- 4H-SiC (P63mc), Fe on Si's site, 4H polytype, charge 0, spin 2, on the hexagonal site of Si, about Cs symmetry, nucleus: C with 3 Si at 1.86 Å and 1 Fe at 1.98 Å, 1.98 Å from the atom with the most spin: DD-PBE0 on HSE06 geometries ¹³C Fermi contact term a 7.21 MHz, anisotropic ¹³C HFC A_aniso (A∥ = A_iso + 2A_aniso) 3.84 MHz, integrated spin magnetization in the atom's Voronoi volume 0.165 electrons
- carbon (No. 227), substitutional oxygen (OC), charge -1, spin 1/2, about Cs symmetry, nucleus: C with 3 C at 1.46 to 1.48 Å, 2.94 Å from the atom with the most spin: r2SCAN on HSE06 geometries (remark: in a test radical the isotropic part was over 25% off the all-electron value) ¹³C Fermi contact term a 76.4 MHz, anisotropic ¹³C HFC A_aniso (A∥ = A_iso + 2A_aniso) 23.0 MHz